Simulation summary

Task: estimate the DFT-LDA result for Pb4CdSe5 in R-3m (remark: without LO-TO splitting).
Answer: highest Γ-point phonon frequency 155 cm^-1

Task: estimate the GFN1-xTB (tight binding) result for Ag4Br5Na in I4/mmm (+0.8% biaxial strain in the (001) plane) (remark: without LO-TO splitting).
Answer: highest Γ-point phonon frequency 176 cm^-1

Task: estimate the AM05 result for CsI3Li2 in P-4m2 (at 4 GPa) (remark: without LO-TO splitting).
Answer: highest Γ-point phonon frequency 391 cm^-1

Q: What does DFT (PBEsol) give for AsCl5Fr2 in I4mm (-0.75% biaxial strain in the (001) plane) (remark: without LO-TO splitting)?
A: The highest Γ-point phonon frequency is 358 cm^-1.

Q: What does DFT (PBEsol) give for Ti3Mo2 in R-3m (+1% biaxial strain in the (0001) plane) (remark: without LO-TO splitting)?
A: The highest Γ-point phonon frequency is 250 cm^-1.

Task: estimate the spline MEAM (force field) result for omega-titanium (-1.2% uniaxial strain along [1-100]) (remark: without LO-TO splitting).
Answer: highest Γ-point phonon frequency 214 cm^-1

Task: estimate the r2SCAN meta-GGA result for AuCd-type MoPt (+3.6% shear strain between [010] and [001]) (remark: without LO-TO splitting).
Answer: highest Γ-point phonon frequency 225 cm^-1

Task: estimate the HISS result for Au2NaPSe4 in I222 (at 1.5 GPa) (remark: without LO-TO splitting).
Answer: highest Γ-point phonon frequency 469 cm^-1